Computed values

## zinc-blende GaP (space group F-43m), Si on Ga's site next to a vacancy of P, charge +1, spin 1/2, about Cs symmetry, nucleus: P with 1 Si at 2.29 Å and 3 Ga at 2.39 Å, 2.29 Å from the atom with the most spin, mean of 2 alike
DFT-HSE06 results
remark: this charge is never the stable one; the isotropic part lacks core polarization
³¹P HFC A_xx (principal value of smallest magnitude): 49.4 MHz
³¹P A-tensor principal component of second-largest magnitude: 53.0 MHz
largest-magnitude principal value of the ³¹P hyperfine tensor: 99.0 MHz